DFT-PBEsol run on Pb4SnSe2Te3 [R-3m, #166], (0001) biaxial strain, ε = +0.75% finished: V/N = 31.1 Å³/atom